Calculated properties

According to r2SCAN, orthorhombic AuGd (space group Pmma, orthorhombic) has a magnetization M of 0.0 μB per atom.
At the r2SCAN+rVV10 level, triclinic Nb$_{4}$O$_{15}$Rb$_{5}$V (space group P1, triclinic) shows a magnetization M of 0.0 μB per atom.
At the r2SCAN+rVV10 level, monoclinic C$_{2}$H$_{7}$N (space group P2$_{1}$/c, monoclinic) shows a formation energy of -0.2 eV/atom.
At the r2SCAN+rVV10 level, rhombohedral BCl$_{2}$KO$_{3}$Zn$_{2}$ (space group R32, rhombohedral) shows a bulk modulus B$_{0}$ of 36 GPa.
According to r2SCAN, trigonal Be$_{2}$Cs$_{3}$F$_{8}$Na (space group P$\bar{3}$m1, trigonal) has a formation energy of -3.3 eV/atom.
According to rev-vdW-DF2, tetragonal lithium cyanide (LiCN) (space group P4/nmm, tetragonal) has an E$_{exf}$ of 26.3 meV/Å^2.
According to r2SCAN, orthorhombic MnRuSi (space group Pnma, orthorhombic) has a magnetization M of 0.0 μB per atom.
At the HSE06 level, orthorhombic IrPSe (space group Pca2$_{1}$, orthorhombic) shows a calculated band gap of 2.1 eV.
At the PBE level, cubic Ce$_{3}$S$_{4}$ (space group I$\bar{4}$3d, cubic) shows a cell volume per atom of 22 Å^3/atom.
According to r2SCAN, SrCaIrH5 (space group P4/nmm) has a magnetization M of 0.0 μB per atom.
According to r2SCAN+U+rVV10, monoclinic Mn$_{2}$O$_{8}$Pt$_{3}$ (space group C2/m, monoclinic) has a magnetization M of 0.0 μB per atom.
According to r2SCAN+U+rVV10, orthorhombic BrClFe (space group Pmn2$_{1}$, orthorhombic) has a D$_{calc}$ of 4.17 g cm⁻³ and an E$_{hull}$ (compound itself excluded from the hull) of 40 meV/atom.